DFT results

We ran LDA on Sc$_3$CoAl$_3$Ge$_2$ [P-62m, No. 189] and found that its density of electronic states g(E) within roughly 0.2 eV on either side of the Fermi level is 0.319 states/eV per atom.